the exit-channel complex of the gas-phase NbF5 + GeH4 → NbHF4 + GeH3F ligand exchange (singlet) was studied in PBE0-D3(BJ)//ωB97X-D3(BJ) (remark: not checked against measurements), where its enthalpy change from the free reactants at 298 K equals 70.9 kJ mol⁻¹.
Within transition-state theory on rev-vdW-DF2//r2SCAN+rVV10, the etch step (*O)SiF3 + HCl(g) + H2O(g) → *OH + H2O(g) + SiClF3(g) (HCl breaking the last Si-O back bond, with H2O as the proton's relay; once the site has reacted with 2 HF) on a-SiO2 with 4.1 OH/nm² (at a site where one Si atom starts bonded to F at 1.56, F at 1.57, F at 1.57, O at 1.60 Å, 1.45 nm² cell) (remark: r2SCAN+rVV10 missed its lab check on barriers; one patch of a glass that a learned potential made; one site of one small amorphous model; the products lie above the transition state; the surface is metastable, as it has a lower form) is found to have a log10 k (k in s⁻¹) at 25 °C, starting from the adsorbed state of -4.4, a log10 k (k in s⁻¹) at 250 °C, starting from the adsorbed state of 2.5 and a log10 k (k in s⁻¹) at 600 °C, starting from the adsorbed state of 6.3.
The N-Ga pair (N_O–Ga_Zn) in wurtzite zinc oxide (charge +1, spin 1/2, about Cs symmetry, nucleus: N with 1 Ga at 1.89 Å and 3 Zn at 1.99 to 2.15 Å, part of the defect and with the most spin) was studied in HSE06 hybrid DFT, where its PAW-sphere p spin population of the atom equals 0.465 electrons.
The reaction YCl3* + PEt3(g) → YCl3(PEt3)* at a top Y atom (originally bonded to 5 O) on clean bixbyite Y2O3(111) (1.94 nm² cell) was studied in ωB97M-V//r2SCAN+rVV10 (remark: not checked against measurements; a state may be metastable), where its ligand-uptake reaction energy equals -0.66 eV.
Ir(100): Ir(CH3C(O)CHC(CH2)O)(C2H4)2* -> Ir(C2H4)2* + CH3C(O)CHC(CH2)O* was studied in rev-vdW-DF2 (remark: this method puts whole depositions too far uphill; a bond is so stretched that an adsorbate may be little more than its pieces), where its surface reaction energy ΔE, each adsorbate in its own cell equals -0.87 eV.
the gas-phase silylation Ir(hfac)(CO)2 + Si2H6 → Ir(SiH3)(CO)2 + SiH3OC(CF3)(CHC(CF3)(O)) (hfac: hexafluoroacetylacetonate) was studied in transition-state theory with Eckart tunneling on ωB97M-V//ωB97X-D3(BJ) (remark: not checked against measurements), where its base-10 logarithm of the high-pressure-limit probability of reaction per collision at 100 °C equals -15.6, its base-10 logarithm of the high-pressure-limit probability of reaction per collision at 200 °C equals -13.5, its base-10 logarithm of the high-pressure-limit probability of reaction per collision at 300 °C equals -12.1 and its base-10 logarithm of the high-pressure-limit probability of reaction per collision at 400 °C equals -11.1.
Within PBEsol on HSE06 geometries, the N-N pair (N_O–N_O) in baddeleyite (zirconia) (charge -1, spin 1/2, on the O site with 4 Zr at a mean 2.21 Å and the O site with 4 Zr at a mean 2.21 Å, about Ci symmetry, nucleus: Zr with 5 O at 2.07 to 2.30 Å and 2 N at 2.12 to 2.26 Å, 2.12 Å from the atom with the most spin, mean of 2 alike) (remark: this charge is never the stable one; the isotropic part is numerically unsure by about 3 MHz; the isotropic part lacks core polarization) is found to have an isotropic hyperfine parameter a for zirconium-91 of 8.02 MHz.
An O atom (in C12H27HfO3; bonded to C and Hf) of the adsorbed product of the step O-H* + Hf(OtBu)4 → O-Hf(OtBu)3* + tBuOH on hydroxylated monoclinic HfO2(-111), with 2.3 terminal OH and 2.3 bridging OH per nm² (coverage 0.76 per nm²) was studied in PBEsol ΔSCF on r2SCAN+rVV10 geometries (remark: not checked against measurements; the product may have lower forms), where its core-level O 1s binding-energy shift (relative to O bonded to C and Hf in gaseous Hf(OtBu)4) equals -0.04 eV.
Li on Ga's site next to Si on Ga's site in wurtzite GaN (space group P63mc) (charge +1, spin 1, about C1 symmetry, nucleus: Ga with 4 N at 1.93 to 1.98 Å, 1.94 Å from the atom with the most spin) was studied in DD-PBE0 on HSE06 geometries, where its ⁶⁹Ga quadrupole coupling constant equals -11.2 MHz and its net unpaired spin inside the atomic Voronoi polyhedron equals -0.004 electrons.
Within r2SCAN meta-GGA, HfOsP (space group P-62m, hexagonal) (remark: not checked against measurements; the lattice has imaginary phonons at 295 K in one or more functionals) is found to have a Sharvin conductance per unit area through the (0001) plane of 0.714 ×10¹⁵ S/m², a Sharvin conductance per unit area through the (10-10) plane of 0.297 ×10¹⁵ S/m², a Sharvin conductance per unit area through the (11-20) plane of 0.295 ×10¹⁵ S/m², a Sharvin conductance per unit area through the (10-11) plane of 0.617 ×10¹⁵ S/m² and a direction-averaged specific Sharvin conductance of 0.471 ×10¹⁵ S/m².
Within PBEsol + non-self-consistent spin-orbit coupling on rescaled r2SCAN geometries, a free-standing 1.75 nm thick (100) film of cobalt monosilicide (space group P213, cubic) (32 atomic layers, both faces Co/Si-terminated and cut 0.87 Å above the next Co/Si layer, with 5.2 F atoms/nm² adsorbed in an ordered layer on the top face, 300 K, current along the more conductive in-plane <100> axis) (remark: not checked against measurements; functionals differ widely on its moments) is found to have a ballistic electrical conductance per unit transverse length of 4.84 G₀/nm, an area-normalized ballistic conductance of 0.214 ×10¹⁵ S/m², a ballistic conductance per area normalized to the bulk value of 2.88, a conductivity normalised by its bulk value at the same constant τ of 2.05 and a ballistic conductance ratio G/G_clean (same crystallographic direction) of 0.862.
Within HSE06 on r2SCAN+rVV10 geometries, In2Se2Te quintuple layer of α-In2Se3 type (Se-In-Te-In-Se from the top) (relaxed from a polar start, fourfold metal below and sixfold above) (remark: not checked against measurements; another form is lower than the polar one) is found to have a VBM at Γ relative to the vacuum level above of -6.082 eV and a vacuum-aligned CBM at the Gamma point (top-side vacuum reference) of -5.484 eV.
Within r2SCAN+rVV10, a Ru atom (in O3Ru; bonded to 3 O, and to Al of the surface) of reacted RuO4 (split into O3Ru (on Al) and O (on Al)) on bare Al(111) surface (coverage 0.91 per nm²) (remark: other products may be lower) is found to have a d_min(Ru–O) of 1.69 Å, a d_max(Ru–O) of 2.03 Å, a d(Ru–Al_surf) of 2.34 Å and a vertical distance above the highest heavy atom of the adsorbate-free surface of 1.9 Å.
Within r2SCAN meta-GGA, the Pd interstitial (Pd_i) in zinc blende aluminum phosphide (remark: the spin is unsure; a lower state may be missing) is found to have a number of unpaired electrons (q = +1) of 1 and a number of unpaired electrons (q = 0) of 0.0.
Within ωB97M-V/SMD//B3LYP-D4, the Si-O hydrolysis step in acidic wet etching of SiO2 (modeled by the SiF3-OSiH3 cluster) with aqueous H3O⁺ (2 further explicit waters, etchant at 1 mol/L, associative path) (remark: this method missed its lab check; probably too high, as the hydronium must stay beside the bond) is found to have a Gibbs free energy of association of the separated reactants into the reactant complex at 25 °C of 29.9 kJ mol⁻¹, a Gibbs energy change from the separated reactants to the first intermediate (adduct) at 25 °C of 56.1 kJ mol⁻¹, a ΔG(TS2, 2 H transfers) vs. separated reactants at 25 °C of 68.2 kJ mol⁻¹, a second-intermediate free energy referenced to the free reactants (adduct, 25 °C) of 62.4 kJ mol⁻¹ and a ΔG(separated reactants → product complex) at 25 °C of 49.6 kJ mol⁻¹.
A Mo-for-Ti substitution (Mo_Ti) in tetragonal strontium titanate (charge -1, spin 3/2, about C4h symmetry, nucleus: Mo with 6 O at 2.02 Å, part of the defect and with the most spin) was studied in PBEsol on HSE06 geometries (remark: not checked against measurements; some of the distortion may be the host's own), where its ⁹⁵Mo nuclear quadrupole coupling constant equals -0.04 MHz.